Calculated properties

rigid-ion Morse (force field) gives Ca₄TiSiO₈ (space group Cmmm) (remark: doubtful: the cell and its end members may not have kept one structure) an energy of mixing from Ca2SiO4 and Ca2TiO4 in the I4/mmm structure of 0.600 meV/atom.